First-principles data

1. half-Heusler lithium zinc antimonide: r2SCAN formation energy -0.46 eV per atom
2. Tl2CdGeSe4 [#121]: r2SCAN+rVV10 formation energy -0.53 eV per atom
3. Rh2ZnB2 [#139]: r2SCAN formation energy -0.36 eV per atom
4. FeBi2 [#58]: r2SCAN formation energy 0.31 eV per atom
5. NaTaN2 [R-3m]: r2SCAN+rVV10 formation energy -1.16 eV per atom
6. scandium oxyiodide (ScOI) [#12]: r2SCAN+D4 formation energy -2.84 eV per atom
7. wurtzite-stannite copper magnesium tin sulfide: r2SCAN formation energy -0.73 eV per atom
8. Cs2LiTlF6 [#225]: r2SCAN formation energy -2.68 eV per atom